compound & symmetry & functional & average ACBN0 Hubbard U on the p orbitals of the most electronegative anion [eV] \\
\hline
chalcopyrite AgInS2 & I-42d & PBEsol with ACBN0's U's & 2.4 \\